crystal & space group & theory & remark & direct absorption edge (α = 1 μm⁻¹) [eV] & computed absorption onset relative to the band gap [eV] & direct absorption edge (α = 10 μm⁻¹) [eV] & direct absorption coefficient at 589 nm [per μm] & photovoltaic efficiency limit of a 0.5 μm film from direct optical transitions [%] \\
\hline
Al2S3 & Cc & r²SCAN shifted to the HSE06 gap & - & 4.10 & 0.48 & 4.88 & 0.00 & 0.0 \\
Sr2NpO5 & C2/c & r²SCAN shifted to the HSE06 gap & - & 5.02 & 0.92 & 5.25 & 0.00 & 0.0 \\
Bi2O3 & Pbcn & r²SCAN shifted to the HSE06 gap with spin–orbit coupling & - & 3.40 & 0.40 & 3.70 & 0.00 & 1.5 \\
Rb3AgO3 & P-1 & r²SCAN shifted to the HSE06 gap & - & 2.85 & 0.00 & 2.92 & 0.00 & 6.4 \\
RbNpF5 & C2/c & r²SCAN shifted to the HSE06 gap & - & 5.30 & 1.20 & 7.95 & 0.00 & 0.0 \\
Hg2Mo2TeO9 & P21/c & r²SCAN shifted to the HSE06 gap & - & 3.04 & 0.11 & 3.29 & 0.00 & 4.1 \\
NaMn2VF8 & Cmmm & r²SCAN+U shifted to the HSE06 gap & - & 3.79 & 0.39 & 3.84 & 0.00 & 0.3 \\
TeSO4 & C2/c & r²SCAN+rVV10 shifted to the HSE06 gap & - & 3.91 & 0.22 & 4.39 & 0.00 & 0.1 \\
9R-zinc(II) sulfide & R3m & r²SCAN shifted to the HSE06 gap & - & 3.46 & 0.04 & 4.71 & 0.00 & 1.4 \\
BaNbAsO6 & P312 & r²SCAN shifted to the HSE06 gap & - & 4.56 & 0.84 & 5.04 & 0.00 & 0.0 \\
C17H14O3S2 & P-1 & r²SCAN+rVV10 shifted to the HSE06 gap & - & 3.77 & 0.11 & 3.77 & 0.00 & 0.3 \\
C10H16Ag2Br4N4 & P21/c & r²SCAN+rVV10 shifted to the HSE06 gap & - & 4.16 & 0.00 & 4.68 & 0.00 & 0.0 \\
BaCo3O6 & C2/m & r²SCAN+U shifted to the HSE06 gap & - & 2.76 & 0.05 & 2.96 & 0.00 & 7.5 \\
Na3AlTe3 & P2_1/c & r²SCAN+rVV10 shifted to the HSE06 gap & - & 3.14 & 0.27 & 3.62 & 0.00 & 3.1 \\
Rb2CuMgCl5 & Cmc21 & r²SCAN+rVV10 shifted to the HSE06 gap & - & 4.18 & 0.31 & 6.65 & 0.00 & 0.0 \\
thallous fluoride (TlF) & Pbcm & r²SCAN+rVV10 shifted to the HSE06 gap & - & 3.87 & 0.29 & 4.05 & 0.00 & 0.1 \\
BiGa2O2(AsO4) & C2/c & r²SCAN shifted to the HSE06 gap & - & 4.27 & 0.83 & 4.89 & 0.00 & 0.3 \\
Li2(O2)Br2 & C2/m & r²SCAN+rVV10 shifted to the HSE06 gap & - & 3.41 & 0.16 & 8.00 & 0.00 & 1.5 \\
ordered K0.5Na0.5ScCl4 & P2/m & r²SCAN+rVV10 shifted to the HSE06 gap & - & 4.72 & 0.04 & 5.41 & 0.00 & 0.0 \\
C9H8N2 & Pc & r²SCAN+rVV10 shifted to the HSE06 gap & - & 4.04 & 0.00 & 4.18 & 0.00 & 0.0 \\
NaCaTmF6 & P3 & r²SCAN shifted to the HSE06 gap & 4f levels left out & 9.98 & 0.06 & 10.53 & 0.00 & 0.0 \\
HfB2O5 & P21/c & r²SCAN shifted to the HSE06 gap & - & 6.46 & 0.19 & 6.76 & 0.00 & 0.0 \\
Mn2OF2 & P1 & r²SCAN+U shifted to the HSE06 gap & - & 3.55 & 0.83 & 5.46 & 0.00 & 1.6 \\
UO2(H3PO2)(H2PO2)2 & P2_12_12_1 & r²SCAN shifted to the HSE06 gap & - & 4.53 & 0.05 & 4.88 & 0.00 & 0.0 \\